Simulation summary

Calculations on Al1 Fe2 Mn1 (space group I4/mmm) (pressurized to 3 GPa) with PET-OMat-S (machine-learned potential) yield a volume per atom of 11 A^3/atom. With PET-OMat-S (machine-learned potential), we obtain for AuIn (space group P4/mmm) (started as P4/mmm) a volume per atom of 21 A^3/atom.